Simulation summary

AsTe₂ [No. 12], -3% uniaxial strain along [100] by rev-vdW-DF2 -> unit-cell edge length a 16.99 angstrom, b-axis lattice constant 4.183 angstrom, c-axis length 12.86 angstrom, volumetric mass density 5.972 g/cm3, average distance from each atom to its closest neighbor 2.712 angstrom, shortest bond length from Te to its first coordination sphere 2.665 angstrom
Ta2O5 [Pmma] by r²SCAN -> unit-cell edge length a 7.345 angstrom, b-axis lattice constant 3.848 angstrom, c-axis length 6.189 angstrom, volumetric mass density 8.390 g/cm3, average distance from each atom to its closest neighbor 1.937 angstrom [measured: Ta2O5 (rhombic): density 8.2 g/cm³]
Ru₇Ir [No. 225] by r²SCAN -> unit-cell edge length a 7.595 angstrom, volumetric mass density 13.64 g/cm3, average distance from each atom to its closest neighbor 2.685 angstrom
Co2Au3In2Bi [Pmm2] by PBEsol -> unit-cell edge length a 4.374 angstrom, b-axis lattice constant 6.482 angstrom, c-axis length 5.231 angstrom, volumetric mass density 12.85 g/cm3, average distance from each atom to its closest neighbor 2.646 angstrom, shortest bond length from Au to its first coordination sphere 2.704 angstrom